formula	symmetry	case	theory	result
low quartz (SiO2)	-	Cu_i–N_O, charge +2, C1 symmetry	RPBE at r2SCAN's lattice	⟨d(N–Si)⟩ over 2 Si neighbors of the defect N 1.760 Å
diamond cubic Si	Fd-3m	Sb on Si's site next to interstitial N, charge 0, Cs symmetry	RPBE at r2SCAN's lattice	mean bond length d_N–Si from the defect N to its 2 nearest Si atoms (64-atom host supercell, 1×1×1 k-mesh) 1.734 Å